Q: What does r²SCAN give for a disordered solid solution of W0.5Ta0.5 (Im-3m, no. 229)?
A: The mixing energy is -72.1 meV/atom, the interaction parameter is -0.288 eV per shared site, the density is 18.01 g/cm³ and the volume above Vegard's law is -0.8 %.